Simulation summary

| crystal | space group | system | functional | longest Li bond length in the first coordination shell [Å] | perpendicular strain ε⊥ along the (001) normal [%] |
|---|---|---|---|---|---|
| Li5NBr2 | Immm, #71 | +1.5% biaxial strain in the (001) plane | HSE | 1.971 | -0.746 |